- SrPbBiTaO6 [Amm2], Amm2 order with 0% unlike pairs: DFT (PBE) (remark: doubtful: it includes the strain energy of another functional's geometry) configurational energy relative to the ordered Amm2 structure containing 100% unlike pairs -3.898 meV/atom